Relaxed structures from a DFT study of these cases, among others:
- the reaction OH(surface) + HCl(g) → Cl(surface) + H2O(g) on hydroxylated α-Al2O3(1-102), with 4.1 terminal OH and 4.1 bridging OH per nm², after replacing 0.8 OH per nm² by Cl
- the reaction OH(surface) + 1/2 Cl2(g) → Cl(surface) + 1/2 O2(g) + 1/2 H2(g) on hydroxylated α-Al2O3(1-102), with 4.1 terminal OH and 4.1 bridging OH per nm², after replacing 0.8 OH per nm² by Cl
- the reaction OH(surface) + HCl(g) → Cl(surface) + H2O(g) on hydroxylated α-Al2O3(1-102), with 4.1 terminal OH and 4.1 bridging OH per nm², after replacing 2.5 OH per nm² by Cl
- the reaction OH(surface) + 1/2 Cl2(g) → Cl(surface) + 1/2 O2(g) + 1/2 H2(g) on hydroxylated α-Al2O3(1-102), with 4.1 terminal OH and 4.1 bridging OH per nm², after replacing 2.5 OH per nm² by Cl
- the removal of one surface atom as AlCl3(g) on hydroxylated α-Al2O3(1-102), with 4.1 terminal OH and 4.1 bridging OH per nm², after replacing 2.5 OH per nm² by Cl
- the reaction OH(surface) + HCl(g) → Cl(surface) + H2O(g) on hydroxylated α-Al2O3(1-102), with 4.1 terminal OH and 4.1 bridging OH per nm², after replacing 5.8 OH per nm² by Cl
- the reaction OH(surface) + 1/2 Cl2(g) → Cl(surface) + 1/2 O2(g) + 1/2 H2(g) on hydroxylated α-Al2O3(1-102), with 4.1 terminal OH and 4.1 bridging OH per nm², after replacing 5.8 OH per nm² by Cl
- the removal of one surface atom as AlCl3(g) on hydroxylated α-Al2O3(1-102), with 4.1 terminal OH and 4.1 bridging OH per nm², after replacing 5.8 OH per nm² by Cl

They can include metastable forms and reference structures, such as a clean host or a free molecule. Learned potentials proposed many of the starting structures, and made any amorphous part.

The surface at one coverage (Al60Cl7H13O93), relaxed in r2SCAN+rVV10 with the first 65 atoms held:
173
Lattice="10.7983 0 0 0.6738 11.2722 0 0 0 33" pbc="T T F"
H 9.309 0.597 2
H 5.128 2.852 2.002
H 0.938 5.106 2
H 7.551 7.364 2.001
H 3.372 9.616 2.002
O 9.184 0.006 2.743
O 5 2.26 2.744
O 0.815 4.515 2.743
O 7.428 6.771 2.744
O 3.245 9.024 2.744
H 6.199 1.309 3.363
H 2.016 3.564 3.362
H 8.631 5.818 3.363
H 4.444 8.073 3.362
H 11.059 10.328 3.363
O 6.59 0.655 4.027
O 2.406 2.909 4.026
O 9.019 5.164 4.027
O 4.834 7.418 4.027
O 0.65 9.673 4.026
O 1.939 0.255 4.116
O 8.552 2.51 4.116
O 4.368 4.764 4.116
O 10.981 7.018 4.116
O 6.796 9.273 4.116
Al 8.48 0.653 4.254
Al 4.296 2.907 4.255
Al 10.91 5.162 4.255
Al 6.725 7.416 4.255
Al 2.541 9.671 4.255
Al 1.013 1.689 4.575
Al 7.627 3.944 4.575
Al 3.443 6.198 4.575
Al 10.056 8.452 4.575
Al 5.872 10.707 4.576
O 10.252 0.896 5.113
O 4.387 1.123 5.067
O 6.068 3.15 5.114
O 0.202 3.378 5.067
O 1.883 5.405 5.114
O 6.816 5.633 5.067
O 8.497 7.659 5.114
O 2.631 7.887 5.067
O 4.312 9.914 5.114
O 9.245 10.141 5.067
Al 2.867 0.288 5.807
Al 9.481 2.543 5.807
Al 5.297 4.797 5.807
Al 1.112 7.052 5.807
Al 7.726 9.306 5.807
Al 6.195 1.466 5.877
Al 2.01 3.721 5.877
Al 8.624 5.976 5.878
Al 4.439 8.23 5.877
Al 11.053 10.484 5.877
O 7.992 1.322 6.22
O 1.82 1.793 6.235
O 3.807 3.576 6.22
O 8.433 4.047 6.235
O 10.421 5.831 6.22
O 4.249 6.301 6.235
O 6.236 8.085 6.22
O 10.862 8.556 6.235
O 2.051 10.34 6.22
O 6.678 10.811 6.236
O 5.489 1.717 7.547
O 10.096 2.153 7.542
O 5.918 4.418 7.535
O 1.719 6.66 7.538
O 8.339 8.918 7.541
O 4.151 11.166 7.532
O 1.305 3.977 7.556
O 7.926 6.236 7.565
O 3.734 8.478 7.563
O 10.351 10.742 7.557
Al 8.588 0.927 7.907
Al 1.104 2.054 7.927
Al 4.41 3.179 7.885
Al 7.729 4.319 7.929
Al 11.016 5.437 7.9
Al 3.525 6.571 7.928
Al 6.833 7.693 7.916
Al 10.148 8.83 7.93
Al 2.656 9.947 7.905
Al 5.95 11.06 7.921
O 7.089 0.093 8.613
O 1.234 0.353 8.615
O 2.914 2.341 8.592
O 7.84 2.604 8.61
O 9.53 4.609 8.639
O 3.67 4.862 8.618
O 10.282 7.117 8.617
O 1.16 9.118 8.634
O 6.076 9.354 8.614
O 5.338 6.853 8.655
Al 3.025 0.657 9.333
Al 6.353 1.75 9.299
Al 9.666 2.879 9.329
Al 2.171 4.003 9.309
Al 5.466 5.151 9.326
Al 1.262 7.418 9.333
Al 7.898 9.657 9.325
Al 11.209 10.801 9.335
Al 8.796 6.303 9.353
Al 4.592 8.523 9.362
O 5.273 3.224 9.632
O 4.836 0.549 9.696
O 9.436 0.969 9.699
O 0.665 2.802 9.726
O 7.285 5.061 9.711
O 1.105 5.476 9.681
O 3.075 7.3 9.704
O 7.699 7.745 9.713
O 9.71 9.563 9.704
O 3.531 10.002 9.69
O 2.757 3.578 10.939
O 6.909 1.335 10.998
O 8.978 3.154 10.988
O 9.485 5.89 11.036
O 0.532 7.698 11.04
O 7.199 9.94 10.973
O 1.054 10.437 10.989
O 2.376 0.921 11.056
O 4.714 5.358 11.126
O 5.154 8.075 11.057
Al 4.491 3.45 11.235
Al 5.459 0.065 11.373
Al 8.741 1.252 11.431
Al 7.907 4.558 11.366
Al 0.546 5.657 11.376
Al 3.648 6.871 11.419
Al 6.965 8.126 11.441
Al 10.239 9.151 11.44
Al 2.881 10.335 11.376
Al 1.352 2.438 11.47
O 6.314 3.811 12.04
O 7.13 6.371 12.108
O 3.001 8.639 12.121
O 10.561 1.553 12.215
O 4.711 1.904 12.189
O 2.101 6.249 12.199
O 8.802 8.29 12.218
O 4.628 10.625 12.208
O 9.535 10.813 12.159
O 0.455 4.079 12.341
Al 6.529 2.103 12.685
Al 8.87 6.494 12.695
Al 1.449 7.902 12.66
Al 11.359 11.05 12.686
Al 5.768 5.456 12.786
Al 9.602 3.197 12.921
Al 4.775 8.876 12.949
Al 3.242 1.026 12.987
O 8.676 4.725 13.042
O 6.321 0.22 13.146
O 8.227 2.049 13.085
O 6.536 8.844 13.121
O 11.26 9.285 13.068
Al 8.061 9.887 13.116
O 2.186 2.435 13.154
O 4.58 6.838 13.159
O 2.344 11.101 13.239
H 5.704 0.164 13.921
Al 1.46 3.812 13.88
H 4.062 6.651 13.964
H 2.562 10.453 13.953
Cl 10.636 6.662 14.058
Cl 5.817 4.592 14.753
Cl 3.744 8.992 14.933
Cl 4.132 0.929 15
Cl 10.521 3.066 15.041
Cl 8.823 9.929 15.109
Cl 2.556 5.072 15.15

The surface at one coverage (Al60Cl7H13O93), relaxed in r2SCAN+rVV10 with the first 65 atoms held:
173
Lattice="10.7983 0 0 0.6738 11.2722 0 0 0 33" pbc="T T F"
H 9.309 0.597 2
H 5.128 2.852 2.002
H 0.938 5.106 2
H 7.551 7.364 2.001
H 3.372 9.616 2.002
O 9.184 0.006 2.743
O 5 2.26 2.744
O 0.815 4.515 2.743
O 7.428 6.771 2.744
O 3.245 9.024 2.744
H 6.199 1.309 3.363
H 2.016 3.564 3.362
H 8.631 5.818 3.363
H 4.444 8.073 3.362
H 11.059 10.328 3.363
O 6.59 0.655 4.027
O 2.406 2.909 4.026
O 9.019 5.164 4.027
O 4.834 7.418 4.027
O 0.65 9.673 4.026
O 1.939 0.255 4.116
O 8.552 2.51 4.116
O 4.368 4.764 4.116
O 10.981 7.018 4.116
O 6.796 9.273 4.116
Al 8.48 0.653 4.254
Al 4.296 2.907 4.255
Al 10.91 5.162 4.255
Al 6.725 7.416 4.255
Al 2.541 9.671 4.255
Al 1.013 1.689 4.575
Al 7.627 3.944 4.575
Al 3.443 6.198 4.575
Al 10.056 8.452 4.575
Al 5.872 10.707 4.576
O 10.252 0.896 5.113
O 4.387 1.123 5.067
O 6.068 3.15 5.114
O 0.202 3.378 5.067
O 1.883 5.405 5.114
O 6.816 5.633 5.067
O 8.497 7.659 5.114
O 2.631 7.887 5.067
O 4.312 9.914 5.114
O 9.245 10.141 5.067
Al 2.867 0.288 5.807
Al 9.481 2.543 5.807
Al 5.297 4.797 5.807
Al 1.112 7.052 5.807
Al 7.726 9.306 5.807
Al 6.195 1.466 5.877
Al 2.01 3.721 5.877
Al 8.624 5.976 5.878
Al 4.439 8.23 5.877
Al 11.053 10.484 5.877
O 7.992 1.322 6.22
O 1.82 1.793 6.235
O 3.807 3.576 6.22
O 8.433 4.047 6.235
O 10.421 5.831 6.22
O 4.249 6.301 6.235
O 6.236 8.085 6.22
O 10.862 8.556 6.235
O 2.051 10.34 6.22
O 6.678 10.811 6.236
O 10.101 2.148 7.544
O 5.911 4.411 7.524
O 1.726 6.672 7.534
O 5.493 1.715 7.554
O 1.304 3.971 7.555
O 7.919 6.246 7.554
O 3.733 8.48 7.567
O 8.334 8.919 7.551
O 10.351 10.739 7.561
O 4.154 11.16 7.551
Al 8.59 0.924 7.904
Al 1.114 2.062 7.934
Al 4.402 3.176 7.893
Al 7.715 4.31 7.92
Al 11.025 5.429 7.9
Al 3.53 6.566 7.921
Al 6.818 7.699 7.912
Al 10.15 8.832 7.932
Al 2.66 9.947 7.902
Al 5.962 11.067 7.937
O 7.096 0.091 8.632
O 1.239 0.348 8.63
O 2.913 2.335 8.606
O 7.854 2.6 8.611
O 9.526 4.605 8.621
O 3.65 4.848 8.57
O 5.332 6.865 8.641
O 10.28 7.119 8.61
O 1.167 9.125 8.627
O 6.071 9.358 8.643
Al 3.029 0.651 9.343
Al 6.357 1.778 9.317
Al 9.669 2.893 9.32
Al 2.192 4.009 9.349
Al 5.441 5.152 9.308
Al 8.772 6.305 9.304
Al 1.294 7.423 9.302
Al 7.906 9.641 9.334
Al 11.219 10.789 9.349
Al 4.589 8.503 9.39
O 4.845 0.561 9.721
O 9.459 0.97 9.698
O 0.667 2.821 9.73
O 5.282 3.225 9.661
O 7.262 5.047 9.655
O 1.106 5.488 9.666
O 3.087 7.301 9.724
O 7.676 7.735 9.719
O 9.721 9.556 9.717
O 3.515 9.977 9.729
O 4.68 5.365 10.943
O 2.327 0.932 11.042
O 6.951 1.401 11.015
O 8.962 3.146 11.021
O 2.8 3.539 10.989
O 9.379 5.863 10.967
O 0.631 7.69 11.001
O 7.217 9.951 10.983
O 1.019 10.403 11.037
O 5.145 8.037 11.134
Al 4.578 3.59 11.317
Al 7.873 4.634 11.303
Al 0.374 5.815 11.282
Al 5.527 0.149 11.396
Al 8.768 1.235 11.374
Al 3.699 6.764 11.416
Al 2.795 10.217 11.395
Al 1.33 2.537 11.487
Al 6.962 7.956 11.465
Al 10.348 9.144 11.453
O 7.21 6.276 12.13
O 4.644 10.649 12.131
O 10.601 1.607 12.238
O 4.692 1.923 12.233
O 6.368 3.807 12.176
O 0.466 4.137 12.19
O 8.844 8.332 12.206
O 9.548 10.832 12.176
O 2.157 6.091 12.264
O 3.046 8.523 12.29
Al 3.198 0.982 12.635
Al 7.936 9.982 12.723
Al 9.74 3.252 12.794
Al 8.953 6.567 12.826
Al 6.466 2.053 12.889
Al 1.419 7.769 12.867
Al 4.841 9.001 12.938
Al 11.31 11.046 12.959
O 6.368 0.227 13.107
O 8.609 4.641 13.069
O 10.728 6.455 13.084
O 6.583 8.812 13.088
O 11.258 9.21 13.111
O 8.331 2.024 13.187
O 2.412 11.057 13.191
O 2.258 2.37 13.261
Al 6.759 5.106 13.561
Al 1.136 5.208 13.625
Cl 4.775 6.161 13.843
H 8.602 1.42 13.926
H 2.702 10.483 13.947
H 1.65 2.206 13.995
Cl 6.222 3.255 14.927
Cl 7.969 6.589 14.948
Cl 9.973 0.312 15.007
Cl 10.894 3.726 14.959
Cl 4.194 9.519 14.979
Cl 1.886 6.745 15.074

The surface at one coverage (Al60Cl10H10O90), relaxed in r2SCAN+rVV10 with the first 65 atoms held:
170
Lattice="10.7983 0 0 0.6738 11.2722 0 0 0 33" pbc="T T F"
H 9.309 0.597 2
H 5.128 2.852 2.002
H 0.938 5.106 2
H 7.551 7.364 2.001
H 3.372 9.616 2.002
O 9.184 0.006 2.743
O 5 2.26 2.744
O 0.815 4.515 2.743
O 7.428 6.771 2.744
O 3.245 9.024 2.744
H 6.199 1.309 3.363
H 2.016 3.564 3.362
H 8.631 5.818 3.363
H 4.444 8.073 3.362
H 11.059 10.328 3.363
O 6.59 0.655 4.027
O 2.406 2.909 4.026
O 9.019 5.164 4.027
O 4.834 7.418 4.027
O 0.65 9.673 4.026
O 1.939 0.255 4.116
O 8.552 2.51 4.116
O 4.368 4.764 4.116
O 10.981 7.018 4.116
O 6.796 9.273 4.116
Al 8.48 0.653 4.254
Al 4.296 2.907 4.255
Al 10.91 5.162 4.255
Al 6.725 7.416 4.255
Al 2.541 9.671 4.255
Al 1.013 1.689 4.575
Al 7.627 3.944 4.575
Al 3.443 6.198 4.575
Al 10.056 8.452 4.575
Al 5.872 10.707 4.576
O 10.252 0.896 5.113
O 4.387 1.123 5.067
O 6.068 3.15 5.114
O 0.202 3.378 5.067
O 1.883 5.405 5.114
O 6.816 5.633 5.067
O 8.497 7.659 5.114
O 2.631 7.887 5.067
O 4.312 9.914 5.114
O 9.245 10.141 5.067
Al 2.867 0.288 5.807
Al 9.481 2.543 5.807
Al 5.297 4.797 5.807
Al 1.112 7.052 5.807
Al 7.726 9.306 5.807
Al 6.195 1.466 5.877
Al 2.01 3.721 5.877
Al 8.624 5.976 5.878
Al 4.439 8.23 5.877
Al 11.053 10.484 5.877
O 7.992 1.322 6.22
O 1.82 1.793 6.235
O 3.807 3.576 6.22
O 8.433 4.047 6.235
O 10.421 5.831 6.22
O 4.249 6.301 6.235
O 6.236 8.085 6.22
O 10.862 8.556 6.235
O 2.051 10.34 6.22
O 6.678 10.811 6.236
O 5.494 1.708 7.548
O 10.096 2.139 7.544
O 1.309 3.975 7.548
O 5.919 4.404 7.522
O 1.725 6.672 7.535
O 7.927 6.256 7.554
O 3.733 8.49 7.572
O 8.331 8.923 7.553
O 10.355 10.738 7.563
O 4.141 11.154 7.551
Al 8.595 0.917 7.907
Al 1.112 2.066 7.926
Al 4.41 3.164 7.889
Al 7.724 4.312 7.92
Al 11.032 5.433 7.899
Al 3.53 6.568 7.924
Al 6.817 7.701 7.911
Al 10.151 8.835 7.927
Al 2.653 9.95 7.909
Al 5.948 11.07 7.924
O 7.094 0.093 8.641
O 2.914 2.333 8.599
O 7.851 2.588 8.61
O 9.532 4.607 8.604
O 3.661 4.841 8.559
O 5.335 6.863 8.628
O 10.291 7.131 8.631
O 1.163 9.124 8.637
O 1.233 0.353 8.65
O 6.072 9.368 8.66
Al 6.373 1.763 9.328
Al 9.653 2.887 9.316
Al 2.215 4.016 9.334
Al 5.454 5.146 9.295
Al 8.788 6.304 9.309
Al 1.295 7.425 9.336
Al 7.894 9.651 9.345
Al 3.007 0.649 9.365
Al 4.566 8.518 9.39
Al 11.227 10.79 9.374
O 7.276 5.055 9.642
O 4.831 0.555 9.676
O 9.46 0.953 9.736
O 0.663 2.822 9.682
O 5.293 3.199 9.66
O 1.115 5.486 9.669
O 3.086 7.297 9.716
O 7.683 7.75 9.728
O 9.71 9.559 9.703
O 3.502 9.995 9.777
O 4.686 5.339 10.91
O 8.97 3.163 10.961
O 2.794 3.521 10.993
O 9.431 5.863 10.958
O 7.25 9.996 11.043
O 2.378 1.006 11.064
O 6.917 1.304 11.084
O 0.666 7.707 11.092
O 5.136 8.018 11.083
O 1.01 10.298 11.071
Al 5.447 0.155 11.306
Al 4.582 3.564 11.316
Al 7.906 4.617 11.282
Al 0.422 5.735 11.314
Al 1.282 2.519 11.368
Al 3.741 6.744 11.4
Al 6.897 7.904 11.424
Al 10.359 9.187 11.373
Al 8.77 1.232 11.464
Al 2.769 10.206 11.509
O 6.338 3.854 12.136
O 7.25 6.283 12.078
O 10.657 1.641 12.231
O 4.777 1.804 12.241
O 0.475 4.051 12.192
O 2.216 5.993 12.2
O 8.979 8.301 12.214
O 4.718 10.61 12.169
O 3.062 8.469 12.328
O 9.62 10.768 12.254
Al 3.193 0.897 12.746
Al 8.065 9.805 12.73
Al 9.026 6.526 12.794
Al 6.579 2.215 12.904
Al 9.675 3.197 12.906
Al 1.546 7.545 12.873
O 8.595 4.662 13.029
O 6.624 8.74 13.035
O 8.325 2.034 13.06
O 10.813 6.342 13.096
Al 4.854 8.972 13.059
O 2.444 11.112 13.108
Al 0.009 0.101 13.215
Al 6.793 5.18 13.537
Al 1.142 4.974 13.679
Cl 4.825 6.275 13.761
Cl 6.437 0.116 14.043
Cl 2.632 2.691 13.983
Cl 11.28 9.075 14.005
Cl 6.276 3.432 14.924
Cl 8.039 6.662 14.894
Cl 10.58 3.783 14.987
Cl 2.043 6.334 15.126
Cl 4.314 9.42 15.071
Cl 10.164 0.589 15.188

The surface at one coverage (Al60Cl10H10O90), relaxed in r2SCAN+rVV10 with the first 65 atoms held:
170
Lattice="10.7983 0 0 0.6738 11.2722 0 0 0 33" pbc="T T F"
H 9.309 0.597 2
H 5.128 2.852 2.002
H 0.938 5.106 2
H 7.551 7.364 2.001
H 3.372 9.616 2.002
O 9.184 0.006 2.743
O 5 2.26 2.744
O 0.815 4.515 2.743
O 7.428 6.771 2.744
O 3.245 9.024 2.744
H 6.199 1.309 3.363
H 2.016 3.564 3.362
H 8.631 5.818 3.363
H 4.444 8.073 3.362
H 11.059 10.328 3.363
O 6.59 0.655 4.027
O 2.406 2.909 4.026
O 9.019 5.164 4.027
O 4.834 7.418 4.027
O 0.65 9.673 4.026
O 1.939 0.255 4.116
O 8.552 2.51 4.116
O 4.368 4.764 4.116
O 10.981 7.018 4.116
O 6.796 9.273 4.116
Al 8.48 0.653 4.254
Al 4.296 2.907 4.255
Al 10.91 5.162 4.255
Al 6.725 7.416 4.255
Al 2.541 9.671 4.255
Al 1.013 1.689 4.575
Al 7.627 3.944 4.575
Al 3.443 6.198 4.575
Al 10.056 8.452 4.575
Al 5.872 10.707 4.576
O 10.252 0.896 5.113
O 4.387 1.123 5.067
O 6.068 3.15 5.114
O 0.202 3.378 5.067
O 1.883 5.405 5.114
O 6.816 5.633 5.067
O 8.497 7.659 5.114
O 2.631 7.887 5.067
O 4.312 9.914 5.114
O 9.245 10.141 5.067
Al 2.867 0.288 5.807
Al 9.481 2.543 5.807
Al 5.297 4.797 5.807
Al 1.112 7.052 5.807
Al 7.726 9.306 5.807
Al 6.195 1.466 5.877
Al 2.01 3.721 5.877
Al 8.624 5.976 5.878
Al 4.439 8.23 5.877
Al 11.053 10.484 5.877
O 7.992 1.322 6.22
O 1.82 1.793 6.235
O 3.807 3.576 6.22
O 8.433 4.047 6.235
O 10.421 5.831 6.22
O 4.249 6.301 6.235
O 6.236 8.085 6.22
O 10.862 8.556 6.235
O 2.051 10.34 6.22
O 6.678 10.811 6.236
O 10.105 2.167 7.538
O 5.916 4.407 7.532
O 1.72 6.664 7.518
O 8.328 8.921 7.545
O 5.49 1.706 7.567
O 1.312 3.965 7.559
O 7.92 6.235 7.556
O 3.736 8.498 7.561
O 10.353 10.746 7.554
O 4.152 11.155 7.556
Al 8.602 0.93 7.907
Al 1.117 2.063 7.934
Al 4.406 3.177 7.906
Al 7.722 4.324 7.927
Al 11.033 5.439 7.901
Al 3.514 6.561 7.917
Al 6.83 7.686 7.896
Al 10.141 8.835 7.918
Al 2.647 9.946 7.898
Al 5.96 11.058 7.933
O 1.249 0.349 8.641
O 2.924 2.33 8.65
O 7.849 2.604 8.615
O 9.527 4.626 8.635
O 3.657 4.843 8.589
O 5.332 6.856 8.595
O 10.26 7.123 8.589
O 1.154 9.117 8.592
O 7.095 0.079 8.654
O 6.087 9.359 8.661
Al 6.36 1.76 9.326
Al 9.665 2.932 9.324
Al 5.459 5.167 9.302
Al 1.253 7.425 9.32
Al 4.558 8.513 9.348
Al 3.028 0.622 9.366
Al 2.181 4.027 9.357
Al 8.813 6.292 9.354
Al 7.897 9.634 9.358
Al 11.24 10.777 9.352
O 4.84 0.518 9.729
O 9.477 0.986 9.66
O 0.681 2.797 9.724
O 5.323 3.229 9.674
O 7.281 5.096 9.702
O 1.077 5.481 9.652
O 3.055 7.306 9.669
O 7.7 7.741 9.702
O 9.7 9.579 9.707
O 3.539 9.992 9.776
O 6.949 1.282 11.01
O 8.922 3.237 10.988
O 2.834 3.573 11.016
O 4.762 5.377 10.966
O 0.533 7.664 10.97
O 5.079 7.987 10.993
O 1.078 10.256 10.982
O 2.345 0.865 11.121
O 9.431 5.907 11.095
O 7.164 9.804 11.163
Al 8.786 1.285 11.302
Al 3.683 6.767 11.325
Al 6.783 7.93 11.282
Al 5.443 0.088 11.396
Al 1.253 2.313 11.428
Al 4.712 3.61 11.354
Al 7.82 4.716 11.401
Al 0.532 5.888 11.386
Al 10.453 9.178 11.357
Al 2.805 10.295 11.466
O 2.252 5.904 12.012
O 10.521 1.662 12.106
O 4.795 1.94 12.123
O 9.669 10.871 12.126
O 6.447 3.791 12.24
O 0.45 4.187 12.192
O 7.237 6.474 12.171
O 9.039 8.45 12.366
O 4.627 10.802 12.44
Al 2.239 4.269 12.692
Al 8.923 6.652 12.731
Al 6.587 1.96 12.834
Al 9.749 3.291 12.786
Cl 2.929 8.459 12.778
Al 3.282 1.265 12.877
Al 8.256 10.018 12.855
O 6.336 0.107 13.148
O 8.394 1.868 13.051
O 2.096 2.521 13.073
O 8.571 4.64 13.193
Al 9.864 0.679 13.563
Cl 1.775 11.013 13.928
Al 6.933 4.3 13.992
Cl 3.987 4.648 13.984
Cl 10.679 6.629 13.989
Cl 6.375 8.709 14.027
Al 5.587 10.779 14.102
O 4.022 1.006 14.498
O 6.316 2.683 14.512
Cl 10.332 2.553 14.925
Cl 9.403 10.467 14.892
Cl 6.859 5.726 15.52
Al 5.09 1.953 15.568
Cl 6.474 11.175 16.265
Cl 4.41 3.054 17.188
